Task: estimate the r2SCAN+rVV10 result for TiGeSe in P4/nmm, tetragonal.
Answer: B_0 117 GPa

Task: estimate the r2SCAN+rVV10 result for Hg3(BF4)AsTe in P3m1.
Answer: B_0 20 GPa

Task: estimate the DFT-r2SCAN result for Ag4TiSn3Te8 in R-3m.
Answer: B_0 55 GPa

Q: What does r2SCAN+U give for Al3MoO6 in R32?
A: The B_0 is 238 GPa.

Task: estimate the DFT-r2SCAN result for AgCu2O4 in P21/c.
Answer: B_0 68 GPa

Task: estimate the DFT-r2SCAN result for Cs₃PbLa₄Ta₅O₂₁ in P1, triclinic.
Answer: B_0 37 GPa

Q: What does DFT-r2SCAN give for YFe3GaB in P6/mmm?
A: The B_0 is 130 GPa.

Q: What does r2SCAN+rVV10 give for Mg₁₉GeSe₆S₁₄ in I4/m, tetragonal?
A: The B_0 is 76 GPa.